With r2SCAN, we obtain for La2PdPt2 [Immm] a ρλ along the worst axis of 23.2 ×10⁻¹⁶ Ω m².